compound	case	method	remark	third-intermediate electronic energy relative to separated reactants, before bond cleavage with a new non-water group on the metal centre [kJ mol⁻¹]	ΔE_TS4 for 2-fold H transfer vs. separated reactants [kJ mol⁻¹]	electronic energy of the fourth intermediate relative to the separated reactants (with the bond whole and a new group other than water on the metal) [kJ/mol]	relative electronic energy of the Zr–O bond-breaking transition state TS5 (separated reactants as zero) [kJ mol⁻¹]
Zr-O bond-breaking step in the wet etch of Zr(OH)3-OSi(OH)3 (cluster model of Zr silicate) by aqueous H2O2 (O-O bond retained)	microsolvated by 3 extra waters, 1 mol/L etchant, metal binds the entering ligand first	ωB97M-V/SMD//B3LYP-D4	this method missed its lab check; includes the metal's uptake of water; the metal may hold too few waters; forms with a further bridge, which can be much lower, were left out	-142.7	-83.4	-103.6	-88.9